Computed values

[HSE06 on r²SCAN geometries] amorphous InGaZnO4 cooled from the melt at 3 K/ps, O atom (bonded to 1 In, 1 Ga and 1 Zn; 3.08 Å from the defect) at an O vacancy (charge +2; the missing O was bonded to 2 In and 2 Ga; nearest metals Ga at 2.0 Å, Ga at 2.3 Å, In at 2.5 Å, In at 2.5 Å and Ga at 3.0 Å) (remark: such values missed their lab check; a learned potential made the glass): quadrupole coupling C_Q of ¹⁷O = 5.35 MHz